Q: What does CCSD(T)//ωB97X-D3(BJ) give for the reaction WSF(g) + e⁻ → WS(g) + F⁻(g) (remark: not checked against measurements; a ground state's spin is unsure)?
A: The reaction threshold energy from thermochemistry at 0 K is 2.54 eV.

Q: What does r2SCAN-D4//ωB97X-D3(BJ) give for the gas-phase dissociative ionization e⁻ + TiF4(NHMe2) → TiF4⁺ + HNMe2 + 2 e⁻ (remark: not checked against measurements)?
A: The reaction threshold energy from thermochemistry at 0 K is 15.28 eV.